DFT (r2SCAN) predicts that orthorhombic In₃PAs₂ in Imm2 has a volume of 27.5 A^3/atom.

DFT-PBEsol gives orthorhombic Nb₅Mo in Cmmm a volume of 17.1 A^3/atom.